Crystal; Space group; System; Method; Remark; Result
TlSbTe2(11-20) surface; R-3m; 11.2 Å thick film; PBE; -; surface energy σ 0.30 J/m^2
LiO4I; I4_1/a; sheet, thickness of 4 layers; r²SCAN+D4; doubtful; hole eff. mass (directional harmonic avg.) 3.598 m0
Si4O7N; P1; pair arrangement: intermediate; PBE; -; d_min(N–N) 3.531 Å
Ag3NO4; P-43n; -; PBE; -; "density 6.394 g cm⁻³; average distance from each atom to its closest neighbor 1.776 Å; unit-cell edge length a 5.931 Å; average nearest-neighbor distance around N (CN = 4) 1.402 Å"